| Compound | Method | Remark | Result |
|---|---|---|---|
| cubic La2Hf2O7(110)/cubic SrO(100) | r²SCAN+rVV10 with HSE06 band edges | - | band offset VBM(La2Hf2O7) − VBM(SrO) -0.78 eV; band offset CBM(La2Hf2O7) − CBM(SrO) 0.35 eV |
| WTe2/TiNBr van der Waals heterostructure | HSE06 with r²SCAN's spin-orbit shift | unreliable, as it has next to no gap | calculated bandgap of TiNBr 1.597 eV; calculated bandgap of WTe2 1.139 eV |